Calculated properties

When Bi2Te3 (R-3m) is measured, the thermal conductivity is 0.7 W/(m K) (rhombohedral, along c, approximate value). According to r²SCAN+D3(BJ), rhombohedral Bi2Te3 (R-3m) (remark: doubtful) has a lattice thermal conductivity κL along c at 300 K of 0.574 W/(m·K).